HISS run on N on O's site near the interface of amorphous Al2O3 on amorphous InGa3Zn2O8, 1.2 Å into the amorphous Al2O3 from interface 1, at a site bonded to 2 Al + 1 Ga (remark: one site in one model; includes a wider rearrangement of the stack; not converged with the cell's size; an unsure charge correction; the same calculation in HSE06 missed its lab check) finished: +5/+4 CTL referenced to the VBM of amorphous InGa3Zn2O8 = 1.57 eV, +4/+1 CTL referenced to the VBM of amorphous InGa3Zn2O8 = 2.00 eV
DFT-HSE06 run on oxygen-vacancy–nitrogen complex near the interface of an amorphous HfO2 film on amorphous InGa3Zn2O8, 0.7 Å into the amorphous InGa3Zn2O8 from interface 1 (remark: one site in one model; a metastable level; the glass itself may hold the carrier; includes a wider rearrangement of the stack; an unsure charge correction; this method missed its lab check) finished: +5/+4 CTL referenced to the VBM of amorphous InGa3Zn2O8 = 2.67 eV